Simulation summary

Formula & System & Theory & Remark & Electronic reaction energy [eV] & Reaction free energy with each gas at 1 bar (200 °C) [eV] & Reaction free energy with each gas at 1 bar (300 °C) [eV] & Reaction free energy with each gas at 1 bar (400 °C) [eV] \\
\hline
reaction 2 CoCp(CO)2(g) + 9 AlH3(N(CH3)3)(g) → Co2Al9(s) + 9 N(CH3)3(g) + 2 CH3CHCH2(g) + 2 C2H4(g) + 4 CO(g) + 17/2 H2(g) & - & optB88-vdW//rev-vdW-DF2 & this method missed its lab check, putting depositions too far uphill & -0.20 & -9.17 & -11.03 & -12.90 \\
reaction Ir(hfac)(CO)2(g) + 5/2 CH3OH(g) → Ir(s) + 5/2 CHCF(g) + 2 CO2(g) + 5/2 HCHO(g) + 7/2 HF(g) & hfac: hexafluoroacetylacetonate & RPBE//rev-vdW-DF2 & this method missed its lab check, putting depositions too far uphill & 6.26 & 0.53 & -0.53 & -1.60 \\
the reaction Co(tmeda)Cl2(g) + 4/7 N2O(g) → Co(s) + 6/7 tmeda(g) + 2/7 HCN(g) + 4/7 CO(g) + 4/7 N2(g) + 2 HCl(g) & tmeda: tetramethylethylenediamine & optB88-vdW//rev-vdW-DF2 & this method missed its lab check, putting depositions too far uphill & 0.89 & -1.35 & -1.74 & -2.14 \\
the reaction NbCp(CO)4(g) + 10/3 SiH2I2(g) → NbSi2(s) + 5/3 CH3CCH(g) + 4/3 SiI2(g) + 4 CO(g) + 1/2 H2(g) + 4 HI(g) & - & rev-vdW-DF2 & this method missed its lab check, putting depositions too far uphill & 8.44 & 3.11 & 2.09 & 1.08 \\
reaction 5 Mo(C6H6)2(g) + 3 SiH3CH3(g) → Mo5Si3(s) + 21/2 C6H6(g) + 15/2 H2(g) & - & optB88-vdW//rev-vdW-DF2 & this method missed its lab check, putting depositions too far uphill & -8.46 & -15.23 & -16.50 & -17.78 \\
reaction Mo(CH2CHCH2)Cp(CO)2(g) + 16/3 O3(g) → Mo(s) + 8 CO2(g) + 2 CO(g) + 5 H2(g) & - & rev-vdW-DF2 & this method missed its lab check, putting depositions too far uphill & -36.93 & -42.99 & -44.10 & -45.21 \\
the reaction Hf(CH3)2Cp2(g) + 3 H2(g) + 2 SiH4(g) → HfSi2(s) + 9/2 C2H4(g) + 3 CH4(g) & - & RPBE//rev-vdW-DF2 & this method missed its lab check, putting depositions too far uphill & -3.34 & -3.89 & -4.18 & -4.45 \\
WBr5 + 5/3 Al(CH3)3 → W + 5/3 AlBr3 + 5/2 C2H6 (solid W, all other species gaseous) & - & rev-vdW-DF2 & this method missed its lab check, putting depositions too far uphill & -5.64 & -5.88 & -5.96 & -6.03 \\
reaction 5 Ti(CH3)2Cp2(g) + 6 SiH3Cl(g) → Ti5Si3(s) + 10 CpH(g) + 3 SiH2Cl2(g) + 5 C2H4(g) + 6 H2(g) & - & RPBE//rev-vdW-DF2 & this method missed its lab check, putting depositions too far uphill & 4.28 & -5.24 & -7.07 & -8.86 \\
reaction Cu(s) + CH3CH2I(g) → CuI(s) + 3/4 C(s) + 5/4 CH4(g) & - & optB88-vdW//rev-vdW-DF2 & not checked against measurements & -1.25 & -1.35 & -1.36 & -1.37 \\
reaction Ru(cymene)(chd)(g) + 23/2 O3(g) → Ru(s) + 16 CO2(g) + 17/2 H2(g) + 5/2 H2O(g) & chd: 1,3-cyclohexadiene, cymene: p-cymene & RPBE//rev-vdW-DF2 & this method missed its lab check, putting depositions too far uphill & -84.51 & -94.59 & -96.47 & -98.35 \\
reaction Ni(CH2CHCH2)Cp(g) + 4 N2H4(g) → Ni(s) + 8 HCN(g) + 9 H2(g) & - & r2SCAN+rVV10//rev-vdW-DF2 & this method missed its lab check, putting depositions too far uphill & 9.58 & -0.80 & -2.46 & -4.15 \\
reaction 1/2 [ScBr3]2(g) + 15/2 SiH2I2(g) → ScSi(s) + 5 SiHI3(g) + 3/2 SiBr2(g) + 5 H2(g) & - & r2SCAN+rVV10//rev-vdW-DF2 & this method missed its lab check, putting depositions too far uphill & 3.80 & 1.92 & 1.58 & 1.22 \\
reaction Ni(iPr-amd)2(g) + 2 SiH4(g) → NiSi2(s) + 2 CH3CH(CH3)NCHCH3(g) + 2 CH3CN(g) + C2H4(g) + 5 H2(g) & iPr-amd: N,N'-diisopropylacetamidinate & optB88-vdW//rev-vdW-DF2 & this method missed its lab check, putting depositions too far uphill & 2.07 & -3.58 & -4.61 & -5.63 \\
reaction CoH(PF$_3$)$_4$(g) + 2/3 Si$_3$H$_8$(g) → CoSi$_2$(s) + 4 PF$_3$(g) + 19/6 H$_2$(g) & - & RPBE//rev-vdW-DF2 & this method missed its lab check, putting depositions too far uphill & 0.04 & -3.83 & -4.55 & -5.26 \\
the reaction HfCpCl3(g) + 2 SiH3Cl(g) → HfSi(s) + 1/2 CpH(g) + SiCl2(g) + 5/4 C2H4(g) + 3 HCl(g) & - & rev-vdW-DF2 & this method missed its lab check, putting depositions too far uphill & 5.00 & 3.25 & 2.87 & 2.50 \\
reaction TiCpCl3(g) + 2 (CH3)3CNH2(g) → TiN(s) + CpH(g) + CH3C(CH2)CH3(g) + CH3C(CH3)NH(g) + CH3(g) + 3 HCl(g) & - & rev-vdW-DF2 & this method missed its lab check, putting depositions too far uphill & 5.56 & 2.04 & 1.44 & 0.85 \\
reaction Rh(hfac)(CO)2(g) + 3 NH3(g) → Rh(s) + 3 HCN(g) + 4 CO(g) + 1/2 H2(g) + 6 HF(g) & hfac: hexafluoroacetylacetonate & RPBE//rev-vdW-DF2 & this method missed its lab check, putting depositions too far uphill & 4.94 & -2.84 & -4.28 & -5.72 \\
the reaction TiCpCl3(g) + 3/2 Si2H6(g) → TiSi2(s) + CpH(g) + SiCl2(g) + 7/2 H2(g) + HCl(g) & - & rev-vdW-DF2 & this method missed its lab check, putting depositions too far uphill & 2.41 & 0.02 & -0.44 & -0.90 \\
reaction 1/2 [RuF5]2(g) + 6 Al(CH3)3(g) → RuAl(s) + 5 Al(CH3)2F(g) + 8 CH3(g) & - & RPBE//rev-vdW-DF2 & this method missed its lab check, putting depositions too far uphill & 1.73 & -3.36 & -4.28 & -5.19 \\
reaction Pt(CH2CHCH2)2(g) → Pt(s) + 2 CH2CCH2(g) + H2(g) & - & RPBE//rev-vdW-DF2 & this method missed its lab check, putting depositions too far uphill & 1.91 & 0.09 & -0.22 & -0.53 \\
reaction Ti(C$_6$H$_6$)$_2$(g) + 1/3 Si$_3$H$_8$(g) → TiSi(s) + 2 C$_6$H$_6$(g) + 4/3 H$_2$(g) & - & r2SCAN+rVV10//rev-vdW-DF2 & this method missed its lab check, putting depositions too far uphill & -1.67 & -2.77 & -2.99 & -3.22 \\
reaction 1/3 [CuI]3(g) + 1/2 H2(g) → Cu(s) + HI(g) & - & RPBE//rev-vdW-DF2 & this method missed its lab check, putting depositions too far uphill & 0.36 & 0.28 & 0.27 & 0.25 \\